Formula	Case	Theory	Remark	Result
β-Ga2O3	Mo dopant on a Ga site, charge +2, spin 1/2, on the Ga site with 6 O at a mean 2.00 Å, about Cs symmetry, nucleus: Ga with 4 O at 1.81 to 1.94 Å, 3.38 Å from the atom with the most spin	DD-PBE0 on HSE06 geometries	the isotropic part lacks core polarization	A_iso(⁶⁹Ga) 5.83 MHz; axial hyperfine coupling constant b of ⁶⁹Ga (with A∥ = a + 2b) 0.44 MHz
amorphous SiO2 slab bearing 1.4 free OH groups per square nanometer	one impact of a neutral 50 eV Ar atom, incident at 30° from the normal, on a line that passes 1.65 Å from O 0.6 Å below the top and 1.90 Å from Si 1.2 Å below the top, slab at 0 K, at the moment of the greatest force on the projectile	PBEsol on r2SCAN geometries	not checked against measurements; one trajectory, not a mean; a learned potential made the glass	potential energy with respect to the substrate at rest and the projectile at infinite separation 21.58 eV
Dy-doped wurtzite AlN with Dy on 25% of cation sites	stress-free, one quasi-random Al36Dy12N48 cell, uniform polarization reversal through the layered hexagonal structure	PBEsol	not checked against measurements	polarization reversal barrier 204.7 meV per formula unit; energy difference between the reversed and initial states at fixed dopant positions 9.7 meV per formula unit; ½ΔP on switching, c-axis component 112.7 μC/cm²
Si–N bond cleavage in Si(CH3)3-NHSiH3 (a cluster model of SiCN) by aqueous F⁻ in the presence of NH4⁺	3 further explicit waters, etchant at 1 mol/L, its parts already together, associative path	LC-ωPBE-D3(BJ)/SMD//B3LYP-D4	this method missed its lab check	ΔG(separated reactants → reactant complex) at 25 °C 24.6 kJ mol⁻¹; first transition-state free energy referenced to the reactants at infinite separation (silicon–fluorine bond formation, 25 °C) 72.5 kJ mol⁻¹; ΔG of the adduct intermediate with respect to the separate reactants at 25 °C 47.7 kJ mol⁻¹; G_rel of the product complex (25 °C, reference: infinitely separated reactants) 10.5 kJ mol⁻¹